First-principles data

DFT (LDA) gives the (101) surface of Ca9In4 (I4/m) (14.7 Å film) a vacuum work function of 2.57 eV.
DFT (PBEsol) gives the (10-10) surface of MnAl5 (P6322) (4.1 Å film) a vacuum work function of 4.34 eV.
r2SCAN+rVV10 gives a (100)-oriented Ni7In3 surface (C2/m) (19.5 Å film) a vacuum work function of 4.43 eV.
hybrid DFT (HSE06) predicts that a (111)-oriented YbPt3 surface (Pm-3m) (4.7 Å film) has a vacuum work function of 3.92 eV.